First-principles data

[r²SCAN] amorphous form of InGaZnO4, Zn atom (bonded to 4 O; to 3 O without the defect; 3.08 Å from the defect) at an O vacancy holding one H (charge -1; as H on metal; the missing O was bonded to 2 Ga and 1 Zn; nearest metals Ga at 1.9 Å, Zn at 2.1 Å, Ga at 2.7 Å, Ga at 3.1 Å and Zn at 3.4 Å) (remark: such values missed their lab check; a learned potential made the glass; it may ionize in a larger cell; metals trap two of the electrons, and in HSE06 such forms are almost never as stable as charge +1): quadrupole coupling C_Q of ⁶⁷Zn = 42.7 MHz, field-gradient asymmetry η = 0.24